When gaseous W(O)Me2 (name: dimethyloxotungsten) is calculated with binary-encounter-Bethe (BEB) theory on G0W0 levels//ωB97X-D3(BJ) (remark: not checked against measurements; a ground state's spin is unsure), the ionization rate constant K_iz for Maxwellian electrons at T_e = 2 eV is 4.8e-16 m³/s, the ionization rate constant K_iz for Maxwellian electrons at T_e = 3 eV is 3.5e-15 m³/s, the ionization rate constant K_iz for Maxwellian electrons at T_e = 5 eV is 2.1e-14 m³/s and the ionization rate constant K_iz for Maxwellian electrons at T_e = 10 eV is 1e-13 m³/s.